A S_N-P_N pair in wurtzite GaN (No. 186) (charge +1, C1 symmetry, atom: the defect's P, with 4 Ga as neighbours) was studied in DFT-r2SCAN, where its maximum eigenvalue of the atom's 3×3 on-site Hessian block (all other atoms frozen) equals 24.0 eV/Å², its on-site force constant along the intermediate principal axis (all other atoms fixed) equals 22.5 eV/Å² and its lowest eigenvalue of the single-atom Hessian (all other atoms frozen) equals 20.5 eV/Å². Within DFT-r2SCAN, a Mg_Al-B_Al pair in wurtzite AlN (No. 186) (charge 0, Cs symmetry, atom: the defect's B, with 3 N as neighbours) is found to have a maximum eigenvalue of the atom's 3×3 on-site Hessian block (all other atoms frozen) of 32.4 eV/Å², an on-site force constant along the intermediate principal axis (all other atoms fixed) of 24.7 eV/Å² and a lowest eigenvalue of the single-atom Hessian (all other atoms frozen) of 17.1 eV/Å². A V_Zn-N_O pair in B4 ZnO (charge +1, C1 symmetry, atom: the defect's N, with 1 O and 3 Zn as neighbours) was studied in DFT-r2SCAN (remark: the defect's name may not fit its relaxed structure), where its maximum eigenvalue of the atom's 3×3 on-site Hessian block (all other atoms frozen) equals 59.5 eV/Å², its on-site force constant along the intermediate principal axis (all other atoms fixed) equals 6.01 eV/Å² and its lowest eigenvalue of the single-atom Hessian (all other atoms frozen) equals 5.30 eV/Å². A Na_Mg-B_Mg pair in B1 MgO (charge -1, Cs symmetry, atom: the defect's B, with 3 O, 2 Mg and 1 Na as neighbours) was studied in DFT-r2SCAN, where its maximum eigenvalue of the atom's 3×3 on-site Hessian block (all other atoms frozen) equals 19.0 eV/Å², its on-site force constant along the intermediate principal axis (all other atoms fixed) equals 18.6 eV/Å² and its lowest eigenvalue of the single-atom Hessian (all other atoms frozen) equals 13.9 eV/Å². Si on Y's site next to Si on Y's site in cubic Y2O3 (Ia-3) (charge +2, C1 symmetry, atom: the other of the defect's two Si, with 4 O as neighbours) was studied in DFT-r2SCAN, where its maximum eigenvalue of the atom's 3×3 on-site Hessian block (all other atoms frozen) equals 40.3 eV/Å², its on-site force constant along the intermediate principal axis (all other atoms fixed) equals 33.5 eV/Å² and its lowest eigenvalue of the single-atom Hessian (all other atoms frozen) equals 32.0 eV/Å². Cl on O's site next to interstitial O in monoclinic ZrO2 (P21/c) (charge +1, at a 3-fold site of O, C1 symmetry, atom: the defect's O, with 1 O and 2 Zr as neighbours) was studied in DFT-r2SCAN, where its maximum eigenvalue of the atom's 3×3 on-site Hessian block (all other atoms frozen) equals 25.5 eV/Å², its on-site force constant along the intermediate principal axis (all other atoms fixed) equals 11.0 eV/Å² and its lowest eigenvalue of the single-atom Hessian (all other atoms frozen) equals 3.05 eV/Å². Within DFT-r2SCAN, a Li_i-Pt_Si pair in diamond cubic Si (No. 227) (charge 0, Cs but nearly C3v symmetry, atom: the defect's Li, with 9 Si and 1 Pt as neighbours) (remark: the ground state's spin is unsure; may depend on the cell's size and k-points) is found to have a maximum eigenvalue of the atom's 3×3 on-site Hessian block (all other atoms frozen) of 5.17 eV/Å², an on-site force constant along the intermediate principal axis (all other atoms fixed) of 4.27 eV/Å² and a lowest eigenvalue of the single-atom Hessian (all other atoms frozen) of 4.09 eV/Å². Within DFT-r2SCAN, a V_O-Si_Hf pair in o-HfO2 (No. 29) (charge 0, at a 3-fold site of O, C1 symmetry, atom: the defect's Si, with 3 O as neighbours) is found to have a maximum eigenvalue of the atom's 3×3 on-site Hessian block (all other atoms frozen) of 21.1 eV/Å², an on-site force constant along the intermediate principal axis (all other atoms fixed) of 15.5 eV/Å² and a lowest eigenvalue of the single-atom Hessian (all other atoms frozen) of 9.57 eV/Å². A Si_C-S_C pair in 4H-SiC (No. 186) (4H polytype, charge +2, C1 symmetry, atom: the defect's Si, with 4 Si as neighbours) was studied in DFT-r2SCAN, where its maximum eigenvalue of the atom's 3×3 on-site Hessian block (all other atoms frozen) equals 30.7 eV/Å², its on-site force constant along the intermediate principal axis (all other atoms fixed) equals 29.0 eV/Å² and its lowest eigenvalue of the single-atom Hessian (all other atoms frozen) equals 24.2 eV/Å². Within DFT-r2SCAN, a Ti_In-N_O pair in cubic In2O3 (charge +2, C1 symmetry, atom: the defect's N, with 1 O, 1 Ti and 2 In as neighbours) is found to have a maximum eigenvalue of the atom's 3×3 on-site Hessian block (all other atoms frozen) of 21.5 eV/Å², an on-site force constant along the intermediate principal axis (all other atoms fixed) of 14.2 eV/Å² and a lowest eigenvalue of the single-atom Hessian (all other atoms frozen) of 6.84 eV/Å². A P_Si-C_N pair in Si2N2O (No. 36) (charge +1, C1 symmetry, atom: the defect's C, with 1 P and 2 Si as neighbours) was studied in DFT-r2SCAN, where its maximum eigenvalue of the atom's 3×3 on-site Hessian block (all other atoms frozen) equals 39.8 eV/Å², its on-site force constant along the intermediate principal axis (all other atoms fixed) equals 33.1 eV/Å² and its lowest eigenvalue of the single-atom Hessian (all other atoms frozen) equals 8.77 eV/Å². Within DFT-r2SCAN, a Zn_Al-C_O pair in alpha-Al2O3 (No. 167) (charge +1, C1 symmetry, atom: the defect's C, with 2 O, 1 Zn and 2 Al as neighbours) is found to have a maximum eigenvalue of the atom's 3×3 on-site Hessian block (all other atoms frozen) of 28.3 eV/Å², an on-site force constant along the intermediate principal axis (all other atoms fixed) of 21.8 eV/Å² and a lowest eigenvalue of the single-atom Hessian (all other atoms frozen) of 14.2 eV/Å². Within DFT-r2SCAN, a Si_Ga-Si_Ga pair in zinc blende GaP (No. 216) (charge +1, C2v symmetry, atom: one of the defect's two Si, with 4 P as neighbours) (remark: a nearby empty level may soften the modes too much) is found to have a maximum eigenvalue of the atom's 3×3 on-site Hessian block (all other atoms frozen) of 13.2 eV/Å², an on-site force constant along the intermediate principal axis (all other atoms fixed) of 12.6 eV/Å² and a lowest eigenvalue of the single-atom Hessian (all other atoms frozen) of 9.36 eV/Å². Within DFT-r2SCAN, Na on Ca's site next to interstitial H in CaF2 (Fm-3m) (charge 0, C2v symmetry, atom: the defect's Na, with 1 H and 8 F as neighbours) is found to have a maximum eigenvalue of the atom's 3×3 on-site Hessian block (all other atoms frozen) of 5.71 eV/Å², an on-site force constant along the intermediate principal axis (all other atoms fixed) of 3.59 eV/Å² and a lowest eigenvalue of the single-atom Hessian (all other atoms frozen) of 2.08 eV/Å². Within DFT-r2SCAN, S on Si's site in zinc-blende SiGe (F-43m) (an ordered alloy, charge 0, Td symmetry, atom: the defect's S, with 4 Ge as neighbours) (remark: the cell may be too small; may depend on the cell's size and k-points) is found to have a maximum eigenvalue of the atom's 3×3 on-site Hessian block (all other atoms frozen) of 3.91 eV/Å², an on-site force constant along the intermediate principal axis (all other atoms fixed) of 3.89 eV/Å² and a lowest eigenvalue of the single-atom Hessian (all other atoms frozen) of 3.86 eV/Å². O on N's site next to interstitial H in h-BN (P63/mmc) (at the measured lattice, charge +1, Cs symmetry, atom: the defect's O, with 3 B as neighbours) was studied in DFT-r2SCAN, where its maximum eigenvalue of the atom's 3×3 on-site Hessian block (all other atoms frozen) equals 39.2 eV/Å², its on-site force constant along the intermediate principal axis (all other atoms fixed) equals 33.2 eV/Å² and its lowest eigenvalue of the single-atom Hessian (all other atoms frozen) equals 8.28 eV/Å². Within DFT-r2SCAN, Mo on W's site next to interstitial H in 2H-WS2 (P63/mmc) (2H polytype, at the measured lattice, charge 0, Cs symmetry, atom: the defect's H, with 1 S as neighbours) is found to have a maximum eigenvalue of the atom's 3×3 on-site Hessian block (all other atoms frozen) of 14.9 eV/Å², an on-site force constant along the intermediate principal axis (all other atoms fixed) of 1.65 eV/Å², a lowest eigenvalue of the single-atom Hessian (all other atoms frozen) of 1.29 eV/Å² and an EZP(H) − EZP(D) in the harmonic approximation of 58 meV.